The reaction SbH3(g) → SbH2* + H* (dissociative adsorption) at facing atoms of two dimer rows (bare Si and bare Si) on bare Si(001) slab with 2×1 surface periodicity (cell area 2.36 nm²) was studied in HSE06-D3(BJ)//r2SCAN+rVV10 (remark: its k-points omit Γ, so the gap may be too wide), where its theoretical band gap of the thin slab before the reaction step (surface states included) equals 0.94 eV, its position of the slab's highest filled level on the vacuum scale prior to the reaction step equals -5.50 eV and its slab ε_LUMO referenced to the vacuum level (before reaction) equals -4.56 eV.
Within HSE06-D3(BJ)//r2SCAN+rVV10, the etch step (*O)Si(OH)3 + H2O(g) → *OH + Si(OH)4(g) (H2O breaking the last Si-O back bond, with a neighbouring group of the surface as the proton's relay; once the site has reacted with 1 H2O) on (0001) face of alpha-quartz SiO2 bearing 9.7 geminal silanols per square nanometer (cell area 1.44 nm²) is found to have a theoretical initial thin-slab band gap including surface states of 7.48 eV, a vacuum-referenced highest occupied eigenvalue of the slab prior to the step of -8.87 eV, a position of the slab's lowest empty level prior to reaction, with the vacuum level set to zero of -1.38 eV, a theoretical band gap of the thin slab at the transition state, including surface states of 7.00 eV, a theoretical thin-slab E_gap incl. surface states after reaction and desorption of any volatile product of 7.41 eV and a top of the slab's occupied states relative to vacuum at the end of the step, with any evolved gas removed of -9.06 eV.